Simulation summary

| formula | symmetry | system | theory | remark | result |
|---|---|---|---|---|---|
| CdCu<sub>2</sub> | I4/mmm | lattice parameters set to ScCu<sub>2</sub> values | PBE | - | DOS near E<sub>F</sub> (about ±0.2 eV) 0.305 states/eV per atom; average Fermi velocity 12.13 10⁵ m/s |
| Cs<sub>3</sub>ZnCl<sub>5</sub> | I4/mcm | uniaxially strained by +3% along [110], zero transverse strain | PBEsol | doubtful | harmonic mean of the directional hole effective masses 2.181 m₀ |